| formula | symmetry | system | theory | remark | result |
|---|---|---|---|---|---|
| Ga2 La1 | #191 | +1% biaxial strain in the (0001) plane | GGA-PBEsol | - | strain along the (0001) plane normal -0.784 % |
| F10 Fe3 Mn1 Rb2 | #2 | - | r²SCAN | - | net magnetization 0.1 μB/atom |
| Ge2InGaTe5 | P3m1 | -2% biaxial strain in the (0001) plane | rev-vdW-DF2 | doubtful: the k-mesh, or the interpolation on it, may be too coarse | electronic DOS in a window of about ±0.2 eV centered on the Fermi energy 0.416 states/eV per atom |
| Se8 Sn7 Zn1 | #8 | - | rev-vdW-DF2 | - | calculated density 5.895 g cm⁻³; average nearest-neighbor distance 2.729 angstrom; unit cell dimension a 6.040 angstrom; unit cell dimension b 5.965 angstrom; lattice constant c 23.90 angstrom; interaxial angle β in the conventional cell 90.32 deg |
| Al1 As2 Ga1 | #156 | P3m1 order with 17% unlike pairs | GGA-PBEsol | - | ΔH_f -0.4 eV per atom |
| Al2 Co1 Ni1 | #123 | -2.4% biaxial strain in the (110) plane | EAM (force field) | - | average volume per atom 14 Å³ per atom |
| HfNb2TiO8 | Cmm2 | - | DFT-LDA | - | largest atomic spin magnetic moment 0.000 Bohr magnetons |
| B3 C3 Gd1 | #160 | - | GGA-PBEsol | - | calculated electronic band gap 0.4 eV |